| compound | space group | system | theory | remark | result |
|---|---|---|---|---|---|
| bare Ru(0001) | - | reaction [C6H13S]* + Ru(tmm)(CO)3 → [C6H13S]Ru(tmm)(CO)2* + CO (Ru(tmm)(CO)3 = tricarbonyl(trimethylenemethane)ruthenium) at a full inhibitor layer of hexanethiol (bound by HexSH → C6H13S* + ½ H2; 5.7 per nm²), 1.57 nm² cell, gas at 10 Pa | transition-state theory on rev-vdW-DF2//r2SCAN+rVV10 | not checked against measurements; a spectator ligand has slipped on or left its metal; with estimated vibrations | Arrhenius desorption energy E$_{des}$ of the gaseous product, T = 250 °C 1.36 eV; lg(k$_{des}$/s⁻¹) for gaseous product desorption, T = 250 °C 1.6 |
| amorphous InGaZnO4 of low density (5.53 g/cm³) | - | O atom (neighbours Zn at 1.83 Å (which has 3 O), Ga at 1.84 Å (4 O), In at 2.15 Å (6 O); 3.07 Å from the defect) at an O vacancy (charge +2; the missing O was bonded to 1 Ga and 3 Zn; nearest metals Ga at 2.3 Å, Zn at 2.6 Å, Zn at 3.1 Å, Zn at 3.5 Å and Ga at 3.6 Å) | LAK ΔSCF on r2SCAN geometries | not checked against measurements; a learned potential made the glass; without the cell's charged background, about 0.2 eV higher per unit of positive charge | O 1s chemical shift in binding energy, referenced to the average of all O sites in the defect-free film -0.16 eV |
| wurtzite-structure AlN containing 8.33 at.% beryllium and 8.33 at.% germanium relative to total cations | - | fully relaxed, single Al$_{40}$Be$_4$Ge$_4$N$_{48}$ SQS, single domain | r2SCAN+rVV10 | this method missed its lab check | piezoelectric tensor component d$_{33}$ 4.8 pm/V; piezoelectric tensor component d$_{31}$ -1.9 pm/V; piezoelectric tensor component d$_{15}$ -2.2 pm/V; d$_{33}$,f of a substrate-clamped film along the c axis 3.71 pm/V |
| layered hexagonal AlN doped with 25 cat% Sc, held flat | - | epitaxially strained to the (0001) plane of the wurtzite phase at +1% biaxial strain, single Al$_{36}$Sc$_{12}$N$_{48}$ SQS | r2SCAN+rVV10 | not checked against measurements | unit-cell edge length a 3.252 Å; unit-cell parameter c 4.417 Å |
| Si0.5Ge0.5(100), with OH on each dimer's Si and H on its Ge, on alternate sides of the row | - | reaction O-H* + SiMe3(NMe2) → O-SiMe3* + HNMe2 (first ligand exchange), A = 1.22 nm² per surface cell | r2SCAN+rVV10 | one random arrangement of the alloy | r(Si-O), bond formed, in the product geometry 1.65 Å |
| amorphous Ga-Zn mixed oxide with a molar Ga-to-Zn ratio of 1:2 | - | O atom (neighbours Zn at 1.90 Å (which has 4 O), Zn at 1.92 Å (4 O), Zn at 1.95 Å (3 O), Zn at 2.07 Å (4 O); 3.65 Å from the defect) at an O vacancy holding one H (charge 0; as H on metal; the missing O was bonded to 1 Ga and 3 Zn; nearest metals Ga at 1.8 Å, Zn at 2.1 Å, Zn at 2.2 Å, Zn at 3.0 Å and Ga at 3.3 Å) | HSE06 on r2SCAN geometries | not checked against measurements; a learned potential made the glass; this form is never the stable one in HSE06 | oxygen-17 isotropic hyperfine coupling (HFC) -41.4 MHz; principal ¹⁷O hyperfine coupling constant of smallest magnitude -33.1 MHz; principal value of A(¹⁷O) with the second-largest magnitude -33.5 MHz; largest-magnitude principal value of the ¹⁷O hyperfine tensor -57.6 MHz |
| monoclinic zirconium(IV) oxide | P2$_1$/c | sulfur incorporated on the oxygen sublattice (S$_\text{O}$), 3-fold Zr-coordinated O site, mean distance 2.09 Å, total magnetic moment 0 μB for q = +6 and 1 μB for q = +5, metastable configuration for q = +6 | HISS | it has rearranged away from the named sites; one charge is never the lowest (negative U); an unsure charge correction; such values missed their lab check | Franck–Condon shift d$_{FC}$ in charge state +6, from the geometry of charge state +5 3.58 eV; Franck–Condon shift d$_{FC}$ in charge state +5, from the geometry of charge state +6 2.42 eV |
| methylated amorphous SiO2 (a model of SiOCH), with 2.8 Si-CH3 and 1.4 OH per nm² | - | dicarbonyl(cyclopentadienyl)(ethyl)ruthenium adsorbed, 1.45 nm² cell, gas at 10 Pa | transition-state theory on r2SCAN+rVV10 | not checked against measurements; one patch of a glass that a learned potential made; the slab may have a lower form | log10(equilibrium coverage) of the molecularly adsorbed species at 250 °C, as a fraction of sites and with reactions neglected -7.9 |
| reaction Mo((CH3)3CN)2(N(CH3)2)2* → Mo((CH3)3CN)2(CH3NCH2)(N(CH3)2)* + H* on Mo(110) precovered with 9.1 NH per nm² | - | in-plane cell area 1.75 nm² | harmonic transition-state theory on r2SCAN+rVV10//rev-vdW-DF2 | the same calculation in rev-vdW-DF2 missed its lab check on clean surfaces' barriers; it may split as it lands; the layer rearranges into a higher form than its reference, and a lower one may exist; may be too fast, as any rise to the separated fragments isn't counted | log10 k$_{fwd}$ (s⁻¹) at 200 °C 2.4; log10 k$_{fwd}$ (s⁻¹) at 300 °C 3.0; log10 k$_{fwd}$ (s⁻¹) at 400 °C 3.4 |
| a-Ga$_2$O$_3$ | - | nearest metal to an H on metal at an O vacancy holding one H (charge +1) | HSE06 on r2SCAN geometries | such values missed their lab check; a learned potential made the glass; some sites include a lasting rearrangement of the glass | arithmetic mean of the unsigned ⁷¹Ga quadrupole couplings C_Q (eQV_zz/h) at 12 such gallium sites 20.3 MHz; smallest magnitude of the ⁷¹Ga quadrupole coupling constant C_Q over 12 sites where the metal is Ga 7.1 MHz; greatest absolute value of e²qQ/h (C_Q) for ⁷¹Ga among 12 such sites occupied by gallium 31.2 MHz; SD (1σ) of absolute ⁷¹Ga C_Q values (12 Ga sites) 7.3 MHz; size of the quadrupole coupling C_Q of ⁷¹Ga (mean over the 5 sites where it's bonded to 3 O and 1 H) 21.8 MHz; size of the quadrupole coupling C_Q of ⁷¹Ga (mean over the 7 sites where it's bonded to 4 O and 1 H) 19.2 MHz |
| amorphous HfO2 with 6.7 OH per nm² | - | reaction [C5H7O2]* + Ru(EtCp)2 → EtCp* + [C5H7O2]Ru(EtCp)* (Ru(EtCp)2 = bis(ethylcyclopentadienyl)ruthenium) at a full inhibitor layer of acetylacetone (enol) (bound by Hacac + OH* → C5H7O2* + H2O; 3.3 per nm²), 1.19 nm² cell, gas at 10 Pa | transition-state theory on ωB97M-V//r2SCAN+rVV10 | not checked against measurements; crowded by its periodic images; from a constrained structure, not a true saddle; one patch of a glass that a learned potential made; with estimated vibrations | log10(k/s⁻¹) from the adsorbed state at 250 °C -34.8 |
| gas-phase ion-pair formation e⁻ + HfCl3(NMe2) → HfCl2(NMe2)⁺ + Cl⁻ + e⁻ | - | - | CCSD(T)//ωB97X-D3(BJ) | not checked against measurements | thermodynamic threshold (T = 0 K) 8.56 eV |